First-principles data

r2SCAN+rVV10 gives a shorted parallel-plate capacitor made of (0001)-oriented WZ ZnO and (111)-oriented, hafnium-terminated HfN electrodes (8 cation planes thick, rock-salt HfN strained to fit the film, single domain, at the interface that the polarization points toward) (remark: not checked against measurements; an interface reacted; the film reconstructed here) an areal density of O(film)–Hf(electrode) contacts of 33.3 per nm², a d_min(O_film–Hf_electrode) of 2.17 Å and an average O(film)–Hf(electrode) contact distance of 2.17 Å.